Calculated properties

compound & space group & case & theory & remark & result \\
\hline
orthorhombic AlCuY2 & Amm2, orthorhombic & - & r2SCAN meta-GGA & - & absolute value of eQV_zz/h at the aluminum nucleus 10.0 MHz; highest NQR transition frequency for Al 3.01 MHz \\
Sr8Au2Sn & C2/m & 197Au Mössbauer spectrum & r2SCAN meta-GGA & - & ΔEQ(Au) -1.12 mm/s; Au-site Vzz -10.3 ×10²¹ V/m²; EFG asymmetry parameter η at the Au site 0.44 \\
triclinic VAlO4 & P-1, triclinic & Cr_{V} center, 2i site at (0.48, 0.2, 0.38), under the growth conditions most favorable for the defect & r2SCAN with HSE06 band edges & - & defect formation energy with EF halfway between the VBM and CBM 1.06 eV \\
rhombohedral YCl & R-3m, rhombohedral & - & r2SCAN+rVV10 & - & net magnetic moment μ 0.0 μB per atom \\
tetragonal Ir6TiHf & P4/mmm, tetragonal & - & r2SCAN meta-GGA & - & Hf-site Vzz 0.53 ×10²¹ V/m²; absolute value of eQV_zz/h at the hafnium nucleus 43.1 MHz; highest NQR transition frequency for Hf 9.24 MHz \\
cubic Sc3YO6 & Ia-3, cubic & Cl_{O} center, under the most favorable growth conditions for the defect & r2SCAN with HSE06 band edges & further charges may be stable & defect formation energy with EF halfway between the VBM and CBM 0.40 eV \\
monoclinic EuPSe3 & P21/c, monoclinic & - & r2SCAN+U & - & Curie–Weiss θ -2.1 K \\
a-Ca0.8Si0.2O1.2 on monolayer WSe2 & - & - & r2SCAN meta-GGA & a learned potential made the glass; this method failed its lab check & gate insulator density ρ_ins 2.894 g/cc; gate dielectric optical permittivity ε_opt 2.987 \\